BaYb2NiO5, (100)-oriented slab, thickness ≈ 7 Å, Pt substituted for the outermost Ni by MGGAC (remark: doubtful; 4f levels left out) => ionization energy 2.62 eV
Na4NiPtSe4 (space group Cm) by LC-ωPBE => calculated electronic band gap 6.48 eV
Na2CdCl4 (space group Cmmm) by vdW-DF-C09 => volume per atom 24.5 Å^3/atom
hexagonal ScHfPd6 (space group No. 194), lanthanum substitutional on scandium (La_Sc), site fraction 1/4 by r²SCAN => average DOS within approximately ±0.4 eV of the Fermi level 0.351 states/eV per atom